Calculated properties

Crystal, Space group, Case, measured, Method, Remark, Result
amorphous InGaZnO4 (cooled at 270 K/ps), -, "Ga atom (bonded to 4 O at 1.87 to 1.93 Å), defect-free, quenched sample 8", -, r²SCAN, such values missed their lab check; a learned potential made the glass, quadrupole coupling C_Q of ⁷¹Ga -23.8 MHz; field-gradient asymmetry η 0.38
B2 RhGa, Pm-3m, -, a = 3.01 Å (CsCl type), r²SCAN, -, lattice constant a 3.003 Å
layer of Br adatoms on the Si-terminated HfSi(210) surface (b < c < a setting), -, 1.07 nm² of surface per periodic cell, -, r2SCAN+rVV10//rev-vdW-DF2, not checked against measurements, "mean formation energy per adsorbate (7.5 per nm², against Br2(g)) -2.00 eV; mean formation energy per adsorbate (8.4 per nm², against Br2(g)) -1.86 eV; mean formation energy per adsorbate (9.4 per nm², against Br2(g)) -1.69 eV"
O vacancy binding two H atoms in amorphous In-Ga-O (In:Ga = 3:1), -, avg. over sites, -, HSE06, a learned potential made the glass; not checked against measurements; in r2SCAN it would probably ionise first at some sites; a larger cell would probably lower r2SCAN's barrier at most sites, "lowest single-hop barrier (charge 0, from two H on metals to one H on metal and a hydroxyl) 1.17 eV"
the gas-phase dissociation GaH2(OH2)⁺ → GaH(OH2) + H⁺, -, -, -, ωB97M-V//ωB97X-D3(BJ), not checked against measurements, dissociation energy at 0 K 9.44 eV
bare TiN(100), -, "ordered monolayer of the amine C8H19N (R-NH2 → RNH2*, R = octyl), 3.74 molecules per nm², 1 per cell", -, BEEF-vdW on rev-vdW-DF2 geometries, not checked against measurements, "reaction energy per molecule (from the uncoated surface and the gas, negative if favourable) -0.85 eV; work function of the uncoated surface 3.15 eV"
Co_5 cluster on the clean TiC(100) surface, -, unreacted on the surface, -, r2SCAN+rVV10, this method missed its lab check; rests on an intact structure that is metastable against reacting with the surface, energy of the heaped or upright form less the flat-lying form -0.12 eV
(0001) surface of β-Si3N4 bearing 6.0 NH2 and 6.0 NH per square nanometer, -, "band of the symmetric N-H stretch of weakly hydrogen-bonded NH2 bonded to Si (2 modes per cell) at the reacting site before the step N-H* + SiH3(NiPr2) → N-SiH3* + HNiPr2, cell covering 1.5 square nanometres", -, PBEsol, -, mean length of the stretching bonds 1.023 Å